Simulation summary

Compound & System & Method & Remark & Result \\
\hline
H-covered InN(0001) surface & reaction B(C2H5)3(g) + H* → B(C2H5)2* + C2H6(g) (exchange with a surface group; the molecule's C atom bonds to the surface group's H atom, and the rest of the molecule stays on the surface) at a surface In atom, H on three top atoms in four, 1.30 nm² cell & transition-state theory on rev-vdW-DF2//r2SCAN+rVV10 & not checked against measurements & log10(k/s⁻¹) from the adsorbed state at 400 °C 6.5; log10(k/s⁻¹) from the adsorbed state at 550 °C 7.7; log10(k/s⁻¹) from the adsorbed state at 700 °C 8.5 \\
hydroxylated monoclinic HfO2(001) surface with a bridging OH density of 7.6 nm⁻² & reaction O-H* + Ta(NMe2)5 → O-Ta(NMe2)4* + HNMe2 (first ligand exchange), 1.06 nm² cell & transition-state theory on r2SCAN+rVV10 & this method missed its lab check on barriers; crowded by its periodic images & log10(k/s⁻¹) from the adsorbed state at 100 °C 11.7; log10(k/s⁻¹) from the adsorbed state at 200 °C 11.8; log10(k/s⁻¹) from the adsorbed state at 300 °C 11.8; log10(k/s⁻¹) from the adsorbed state at 400 °C 11.9 \\
Si0.5Ge0.5(100), with OH on each dimer's Si and H on its Ge, on alternate sides of the row & etch step (*Ge)(*GeH)(*Si)Si(OH) + HF(g) + HF(g) → (*Ge)(*Si)SiF(OH) + *GeH2 + HF(g) (HF breaking the Si-Ge dimer bond, with a second HF as the proton's relay), at the Si that starts bonded to O at 1.66, Si at 2.36, Ge at 2.40 and Ge at 2.46 Å, whose 2.46 Å bond breaks, 1.22 nm² cell & transition-state theory on HSE06-D3(BJ)//r2SCAN+rVV10 & r2SCAN+rVV10 missed its lab check on barriers; a higher saddle may lie on the way; one random arrangement of the alloy & log10(k/s⁻¹) for barrier crossing from the adsorbed state at 25 °C -14.3; log10(k/s⁻¹) for barrier crossing from the adsorbed state at 250 °C -2.7; log10(k/s⁻¹) for barrier crossing from the adsorbed state at 600 °C 3.5 \\
otherwise H-covered Ge(001)-2×1 & reaction SnH2* → Sn* + H2(g) (elimination from an adsorbed fragment; the group's H leaves with one of its own H atoms) bridging neighbouring atoms of two dimers in one row (Ge and Ge), 2.56 nm² cell & transition-state theory on HSE06-D3(BJ)//r2SCAN+rVV10 & not checked against measurements & log10(k/s⁻¹) at 300 °C -0.7; log10(k/s⁻¹) at 400 °C 1.4; log10(k/s⁻¹) at 500 °C 3.0 \\
hydroxylated β-Ga2O3(010), with 5.8 terminal OH and 5.8 bridging OH per nm² & reaction O-H* + Ti(OiPr)4 → O-Ti(OiPr)3* + iPrOH (first ligand exchange), 1.37 nm² cell & transition-state theory on HSE06-D3(BJ)//r2SCAN+rVV10 & r2SCAN+rVV10 missed its lab check on barriers; crowded by its periodic images; the products lie above the transition state & log10(k/s⁻¹) from the adsorbed state at 100 °C 11.7; log10(k/s⁻¹) from the adsorbed state at 200 °C 11.9; log10(k/s⁻¹) from the adsorbed state at 300 °C 12.1; log10(k/s⁻¹) from the adsorbed state at 400 °C 12.2 \\
β-Si3N4(0001) with 6.0 NH2 and 6.0 NH per nm² & etch step (*N)2(*NH)Si(SH) + HF(g) + H2O(g) → (*N)2SiF(SH) + *NH2 + H2O(g) (HF breaking the Si-N back bond (to *NH), with H2O as the proton's relay), 1.50 nm² cell & transition-state theory on HSE06-D3(BJ)//r2SCAN+rVV10 & r2SCAN+rVV10 missed its lab check on barriers; a higher saddle may lie on the way; a proton is already shared or passed in the adsorbed state; the path runs on past a lower adduct; the products lie above the transition state & log10(k/s⁻¹) for barrier crossing from the adsorbed state at 25 °C -25.8; log10(k/s⁻¹) for barrier crossing from the adsorbed state at 250 °C -9.3; log10(k/s⁻¹) for barrier crossing from the adsorbed state at 600 °C -0.6 \\
I-covered Ti(0001) (3.4 I atoms per nm² on the terrace) & etch step *TiI2 + *I → TiI3(g) (the Ti is an adatom, and takes I from the terrace), 1.19 nm² cell & transition-state theory on r2SCAN+rVV10 & not checked against measurements; r2SCAN+rVV10's magnetism here may be an artefact; the products lie above the transition state; the saddle may be that of another motion & log10(k/s⁻¹) for barrier crossing at 25 °C 4.9; log10(k/s⁻¹) for barrier crossing at 250 °C 8.1; log10(k/s⁻¹) for barrier crossing at 600 °C 9.9 \\
4H-SiC(0001) with single-bilayer steps and hydrogen passivation everywhere but the reaction site & reaction SiH2Cl* + H* → SiH2* + HCl(g) (elimination from an adsorbed fragment; the group's Cl leaves with the other site's H, and its Si atom bonds to that site) at an atom of a step's edge and a top atom bonded to it (C-SiH2Cl and Si-H), 2.62 nm² cell & transition-state theory on ωB97M-V//r2SCAN+rVV10 & not checked against measurements; the reference surface relaxed to a lower form & log10(k/s⁻¹) at 1100 °C 2.7; log10(k/s⁻¹) at 1350 °C 4.5; log10(k/s⁻¹) at 1600 °C 5.8 \\
bare TiN(100) & reaction ZnEt* → Zn* + Et* (further dissociation; following ZnEt2 → ZnEt* + Et*; the grafted Zn is bonded to one N of the surface), 1.16 nm² cell & transition-state theory on r2SCAN+rVV10 & not checked against measurements & log10[k(100 °C)/s⁻¹], starting from the first state of the path 11.3; log10[k(200 °C)/s⁻¹], starting from the first state of the path 11.5; log10[k(300 °C)/s⁻¹], starting from the first state of the path 11.7; log10[k(400 °C)/s⁻¹], starting from the first state of the path 11.8 \\
otherwise clean GaP(110) & reaction Cl* + H* → HCl(g) (recombinative desorption) at two bonded surface atoms (Ga-Cl and P-H), 1.25 nm² cell & transition-state theory on rev-vdW-DF2//r2SCAN+rVV10 & r2SCAN+rVV10 missed its lab check on barriers; the products lie above the transition state & log10 of the barrier-crossing rate constant (k in s⁻¹) at 400 °C 3.2; log10 of the barrier-crossing rate constant (k in s⁻¹) at 550 °C 5.0; log10 of the barrier-crossing rate constant (k in s⁻¹) at 700 °C 6.2 \\
hydroxylated hexagonal La2O3(0001), with 10.0 OH per nm² & reaction O-H* + Ti(NMe2)4 → O-Ti(NMe2)3* + HNMe2 (first ligand exchange), 1.20 nm² cell & transition-state theory on r2SCAN+rVV10 & this method missed its lab check on barriers & log10(k/s⁻¹) from the adsorbed state at 100 °C 10.9; log10(k/s⁻¹) from the adsorbed state at 200 °C 11.4; log10(k/s⁻¹) from the adsorbed state at 300 °C 11.7; log10(k/s⁻¹) from the adsorbed state at 400 °C 12.0 \\
adsorbate-free GaAs(110) & reaction AsH2C(CH3)3(g) → AsHC(CH3)3* + H* (dissociative adsorption; AsHC(CH3)3 goes to the Ga atom and H to the As atom) at two top atoms that face each other across a trough (bare Ga and bare As), 1.35 nm² cell & transition-state theory on rev-vdW-DF2//r2SCAN+rVV10 & r2SCAN+rVV10 missed its lab check on barriers & log10(k/s⁻¹) from the adsorbed state at 400 °C 9.2; log10(k/s⁻¹) from the adsorbed state at 550 °C 9.9; log10(k/s⁻¹) from the adsorbed state at 700 °C 10.3 \\
unmodified (-111) face of monoclinic-phase ZrO2 & ligand transfer O* + SiF4 → O-SiF3* + F*, which hands F to a top Zr atom (originally bonded to 6 O), 1.33 nm² cell & transition-state theory on r2SCAN+rVV10 & not checked against measurements; a higher saddle may lie on the way; the saddle covers only a later part of the step & log10(k/s⁻¹) from the adsorbed state at 150 °C 11.6; log10(k/s⁻¹) from the adsorbed state at 250 °C 11.9; log10(k/s⁻¹) from the adsorbed state at 350 °C 12.1 \\
otherwise uncovered (110) surface of AlSb & reaction C2H5* + H* → C2H6(g) (recombinative desorption) at two bonded surface atoms (Al-C2H5 and Sb-H), 1.61 nm² cell & transition-state theory on rev-vdW-DF2//r2SCAN+rVV10 & r2SCAN+rVV10 missed its lab check on barriers & log10(k/s⁻¹) at 400 °C 5.0; log10(k/s⁻¹) at 550 °C 6.4; log10(k/s⁻¹) at 700 °C 7.4 \\
uncovered InP(110) surface & reaction MeOH → OMe* + H* (dissociative adsorption), 1.47 nm² cell & transition-state theory on ωB97M-V//r2SCAN+rVV10 & r2SCAN+rVV10 missed its lab check on barriers & log10(k/s⁻¹) from the adsorbed state at 400 °C 1.4 \\
amorphous Si2N2O surface with 1.7 NH2/nm², 3.4 OH/nm² and 3.4 NH/nm² & etch step (*NH)2(*O)SiF + HCl(g) → (*NH)(*O)SiClF + *NH2 (HCl breaking the Si-N back bond), at the Si that starts bonded to F at 1.59, O at 1.64, N at 1.69 and N at 1.71 Å, whose 1.71 Å bond breaks, 1.18 nm² cell & transition-state theory on r2SCAN+rVV10 & this method missed its lab check on barriers; a higher saddle may lie on the way; a proton is already shared or passed in the adsorbed state; its edge-sharing tetrahedra may be unusually reactive; one patch of a glass that a learned potential made; one site of one small amorphous model; the saddle covers only a later part of the step; the surface is metastable, as it has a lower form & log10(k/s⁻¹) for barrier crossing from the adsorbed state at 25 °C -6.0; log10(k/s⁻¹) for barrier crossing from the adsorbed state at 250 °C 2.0; log10(k/s⁻¹) for barrier crossing from the adsorbed state at 600 °C 6.2 \\
otherwise uncovered (10-10) surface of GaN & reaction SiH3* → SiH2* + H* (decomposition of an adsorbed fragment; the group's H moves to a surface Ga atom that is three or more bonds from its site, and its Si atom bonds to a surface N atom that is two bonds from its site) at two bonded surface atoms (Ga-H and N-SiH3), 1.32 nm² cell & transition-state theory on rev-vdW-DF2//r2SCAN+rVV10 & r2SCAN+rVV10 missed its lab check on barriers & log10(k/s⁻¹) at 700 °C 6.4; log10(k/s⁻¹) at 900 °C 7.4; log10(k/s⁻¹) at 1100 °C 8.1 \\
ZnF2(110) with a single extra ZnF2 formula unit & ligand transfer F* + SiCl2(CH3)2 → Cl* + SiFCl(CH3)2, which hands Cl to the added Zn atom (originally bonded to 5 F), 1.65 nm² cell & transition-state theory on rev-vdW-DF2//r2SCAN+rVV10 & r2SCAN+rVV10 missed its lab check on barriers; the products lie above the transition state & log10(k/s⁻¹) from the adsorbed state at 150 °C 8.7; log10(k/s⁻¹) from the adsorbed state at 250 °C 9.2; log10(k/s⁻¹) from the adsorbed state at 350 °C 9.6 \\
OH-terminated α-cristobalite SiO2(101) with 4.9 OH nm⁻² as single silanols & reaction OH* + AcOH → OAc* + H2O (surface group's replacement), 1.63 nm² cell & transition-state theory on RPBE//r2SCAN+rVV10 & not checked against measurements & log10(k/s⁻¹) from the adsorbed state at 300 °C -0.7; log10(k/s⁻¹) from the adsorbed state at 400 °C 1.2 \\
Si(100)-(2×1), with one H on each dimer atom & reaction Si-H* + Sb(OEt)3 → Si-Sb(OEt)2* + EtOH (ligand exchange on a hydrogen-ended surface), 1.18 nm² cell & transition-state theory on ωB97M-V//r2SCAN+rVV10 & not checked against measurements & log10(k/s⁻¹) from the adsorbed state at 100 °C -2.1; log10(k/s⁻¹) from the adsorbed state at 200 °C 1.1; log10(k/s⁻¹) from the adsorbed state at 300 °C 3.1; log10(k/s⁻¹) from the adsorbed state at 400 °C 4.5 \\
bare In0.5Ga0.5As(110) & etch step *AsH2 + *AsH → *As + AsH3(g) (AsH3 forming from AsH2 and a neighbouring AsH; once the site has reacted with 3 HBr), 1.46 nm² cell & transition-state theory on rev-vdW-DF2//r2SCAN+rVV10 & not checked against measurements; a higher saddle may lie on the way; the alloy is an ordered stand-in; the initial surface may have a lower form & log10 of the barrier-crossing rate constant in s⁻¹ at 25 °C -12.4; log10 of the barrier-crossing rate constant in s⁻¹ at 250 °C -1.2; log10 of the barrier-crossing rate constant in s⁻¹ at 600 °C 4.9 \\
hydroxyl-covered α-Al2O3(0001) surface bearing 15.3 bridging OH groups nm⁻² & reaction O-H* + VO(OiPr)3 → O-VO(OiPr)2* + iPrOH (first ligand exchange), 1.37 nm² cell & transition-state theory on r2SCAN+rVV10 & this method missed its lab check on barriers & log10(k/s⁻¹) from the adsorbed state at 100 °C -0.5; log10(k/s⁻¹) from the adsorbed state at 200 °C 2.2; log10(k/s⁻¹) from the adsorbed state at 300 °C 3.9; log10(k/s⁻¹) from the adsorbed state at 400 °C 5.2 \\
Cl-covered Ta(110) (0.8 Cl atoms per nm² on the terrace) & etch step *TaCl2 + *Cl → TaCl3(g) (the Ta is an adatom, and takes Cl from the terrace), 1.23 nm² cell & transition-state theory on rev-vdW-DF2//r2SCAN+rVV10 & not checked against measurements; a higher saddle may lie on the way; the products lie above the transition state; the saddle may be that of another motion & log10(k/s⁻¹) for barrier crossing at 25 °C 0.6; log10(k/s⁻¹) for barrier crossing at 250 °C 5.8; log10(k/s⁻¹) for barrier crossing at 600 °C 8.6 \\
hydroxylated bixbyite In2O3(111) with 3.4 bridging OH/nm² & reaction O-Sn(tBu)(NMe2)2* + H2O → O-Sn(tBu)(NMe2)(OH)* + HNMe2 (co-reactant's ligand exchange; following O-H* + Sn(tBu)(NMe2)3 → O-Sn(tBu)(NMe2)2* + HNMe2; the grafted Sn is bonded to one O of the surface), 1.78 nm² cell & transition-state theory on r2SCAN+rVV10 & this method missed its lab check on barriers; a higher saddle may lie on the way & log10(k/s⁻¹) from the adsorbed state at 300 °C 3.3; log10(k/s⁻¹) from the adsorbed state at 400 °C 4.6 \\